Simulation summary

formula & space group & case & theory & lattice constant a [Å] & lattice constant b [Å] & lattice constant c [Å] & mean distance from the doped site to its 6 nearest neighbours [Å] & change in volume per atom [%] \\
\hline
MgV2O6 & C2/c & In substituting for Mg, 1 in 4 & r²SCAN & 10.07 & 9.075 & 5.801 & 2.158 & 2.074 \\